First-principles data

Compound; Space group; Method; Remark; Enthalpy of mixing ΔH_mix from the P4/nmm end members PbO and BaO [meV per atom]
Ba3Pb5O8; I4mm, No. 107; r2SCAN+D3(BJ); doubtful: the cell and its end members may not have kept one structure; -5.262